Computed values

Cd3 S3 Te1 Zn1 (No. 6) by r2SCAN meta-GGA => calculated band gap 1.2 eV
MgHgO2 (R-3m), at 8 GPa by DFT-LDA => calculated band gap 1.6 eV
Cd1 Mg4 O6 Zn1 (No. 12) by r²SCAN+D3(BJ)-ATM => calculated band gap 3.3 eV
Mg2 Ni1 Zn3 (No. 166) by HSE06 hybrid DFT => calculated band gap 0.0 eV